RbTbO2 (R-3m), (10-11) surface plane by r2SCAN+rVV10 => surface formation energy 1.00 J/m2
SrIr2GaSi (P4/nmm), (104) surface by DFT-r2SCAN => surface formation energy 1.40 J/m2
GeI2Br2 (C2/c), (111) surface plane by r2SCAN+rVV10 => surface formation energy 0.10 J/m2
C22F14 (C2/m), (001) surface by r2SCAN+rVV10 => surface formation energy 0.10 J/m2
Th4Ge3N2 (C2/m), (10-1) surface plane by DFT-r2SCAN => surface formation energy 1.12 J/m2
2H-silicon carbide, (11-20) surface plane by r2SCAN+rVV10 => surface formation energy 3.09 J/m2; vs measured: SiC (phase not stated): mean surface energy 2.8 J/m² (ceramic)
Lu2Mo4O15 (P2_1/c), (111) surface plane by DFT-r2SCAN => surface formation energy 0.54 J/m2
Ti2Ni (Fd-3m), (100) surface plane by DFT-r2SCAN => surface formation energy 2.14 J/m2
Y5Au2 (C2/c), (001) surface by DFT-r2SCAN => surface formation energy 1.15 J/m2
alpha-Hg3S2Cl2, (310) surface plane by r2SCAN+rVV10 => surface formation energy 0.40 J/m2
Cs2TlAgF6 (Fm-3m), (111) surface plane by r2SCAN+rVV10 => surface formation energy 0.50 J/m2
BaGdZn2Ge2 (P6_3/mmc), (0001) surface plane by DFT-r2SCAN => surface formation energy 0.89 J/m2
kagome iron germanide, (20-21) surface plane by DFT-r2SCAN => surface formation energy 1.38 J/m2
FeSbS (P21/c), (11-1) surface, no spin by DFT-r2SCAN => surface formation energy 1.15 J/m2
Fe2Cd (Fd-3m), (110) surface plane by DFT-r2SCAN => surface formation energy 1.52 J/m2
orthorhombic platinum silicide (Pnma), (101) surface plane by DFT-r2SCAN => surface formation energy 1.40 J/m2
NaIrS2 (R-3m), (0001) surface plane by DFT-r2SCAN => surface formation energy 0.64 J/m2
Sc2Ni2Sn (Cmmm), (041) surface plane, NSP calculation by DFT-r2SCAN => surface formation energy 1.35 J/m2
O3-NaTiO2 (R-3m), (10-14) surface plane by DFT-r2SCAN => surface formation energy 0.82 J/m2
CNS2F5 (P-1), (1-11) surface plane by r2SCAN+rVV10 => surface formation energy 0.10 J/m2
bixbyite vanadium sesquioxide, (111) surface plane by DFT-r2SCAN (remark: may be polar) => surface formation energy 1.14 J/m2
Nb3GaSi (Cmmm), (201) surface plane by DFT-r2SCAN => surface formation energy 2.47 J/m2
FeAl6 (Cmcm), (101) surface plane, NSP calculation by DFT-r2SCAN => surface formation energy 1.28 J/m2
KBiP2S6 (P2_1), (101) surface plane by r2SCAN+rVV10 => surface formation energy 0.26 J/m2
HfOsGe (P-62m), (21-31) surface plane by DFT-r2SCAN => surface formation energy 2.18 J/m2
MgZrO3 (R3c), (10-14) surface by DFT-r2SCAN => surface formation energy 1.75 J/m2
pseudocubic Si3P4 (P-43m), (211) surface by DFT-r2SCAN (remark: may be polar) => surface formation energy 1.02 J/m2
KNaZn3O4 (Cm), (001) surface plane by DFT-r2SCAN (remark: may be polar) => surface formation energy 1.11 J/m2
Ca2AlVO5 (Ima2), (011) surface plane by DFT-r2SCAN => surface formation energy 1.46 J/m2
ZnSnSbP (Cc), (11-1) surface plane by r2SCAN+rVV10 (remark: may be polar) => surface formation energy 0.80 J/m2
HfTi2C (Cmmm), (010) surface plane by DFT-r2SCAN => surface formation energy 2.01 J/m2
LiMnO4·3H2O (P6_3mc), (30-31) surface plane, NSP calculation by r2SCAN+rVV10 => surface formation energy 0.34 J/m2